{"compound": "Rb₈Na₄BiAs₃", "space_group": "Imm2", "method": "DFT (LDA)", "remark": "doubtful: it includes the strain energy of another functional's geometry", "energy of mixing from Rb2NaBi and Rb2NaAs in the P63/mmc structure [meV/atom]": 7.324}
{"compound": "Rb₈Na₄Bi₃As", "space_group": "Imm2", "method": "DFT (LDA)", "remark": "doubtful: it includes the strain energy of another functional's geometry", "energy of mixing from Rb2NaBi and Rb2NaAs in the P63/mmc structure [meV/atom]": 6.904}